{"compound": "TiSnS2Se2", "space_group": "C2/m, #12", "system": "+1.6% (100) biaxial strain", "method": "vdW-DF", "calculated bandgap energy [eV]": 0.00}
{"compound": "Cu6MnO8", "space_group": "Fm-3m", "method": "LDA", "calculated bandgap energy [eV]": 0.00}
{"compound": "Mg3S2Se", "space_group": "Imm2", "method": "r2SCANh", "calculated bandgap energy [eV]": 4.12}
{"compound": "La4PdO7", "space_group": "C2/m, #12", "system": "-4.5% strain along the [100] axis, no transverse cell relaxation", "method": "HSE06", "calculated bandgap energy [eV]": 2.19}